Simulation summary

formula, symmetry, system, functional, remark, result
C1 Si10 Sn5, P3m1, -, r²SCAN, -, density of states within about 0.4 eV of the Fermi energy 0.140 states/eV per atom
Cd1 Hg2 S2 Se1, R3m, -1.5% (0001) biaxial strain, r²SCAN, -, cell volume per atom 26.6 Å^3/atom
C5H5I3GaN, P2_1/c, constrained to the C5H5Br3GaN lattice, DD-RSH-CAM, -, calculated E_g 4.70 eV
GaAl2B2As5, R3m, -, r²SCAN+D3(BJ), -, cell volume per atom 18.9 Å^3/atom
Al6 Cr6 Mn1, Immm, -, DFT-LDA, doubtful: it includes the strain energy of another functional's geometry, formation enthalpy 0.13 eV per atom
Au2Ag2In, C2/c, -, PET-OMat-S (machine-learned potential), -, polycrystalline shear modulus in the Voigt-Reuss-Hill approximation 20.35 GPa; Young's modulus (Voigt–Reuss–Hill average) 56.90 GPa; VRH Poisson's ratio 0.398; v_L (polycrystal) 3.054 km s⁻¹; polycrystalline shear wave velocity 1.258 km s⁻¹; θ_D^el 159.6 K
Lu2 Mo1 W1, P4mm, -, SCAN, -, calculated E_g 0.00 eV
Ag1 O8 P2 Rh1, C2/m, +3% (001) biaxial strain, GGA-PBEsol, -, net magnetization 0.00 μB/atom
S8 V1 W3, P-6m2, -, rev-vdW-DF2, -, density of states within about 0.4 eV of the Fermi energy 0.180 states/eV per atom; DOS spin polarization near E_F -14.12 %; largest single-site spin moment (m_max) 0.615 μB
Au1 Ir3 Y4, P4/mmm, -, PET-OMat-S (machine-learned potential), -, frequency of the lowest Γ-point optical mode (negative values denote imaginary frequencies) 44.77 1/cm
BaSrSn4O6, Amm2, -, TASK, -, CBM effective mass 0.27 m₀
In2B6N5P3, P3m1, -, MACE-MPA-0 (machine-learned potential), without LO-TO splitting, highest phonon wavenumber at q = 0 (without LO–TO splitting) 962 1/cm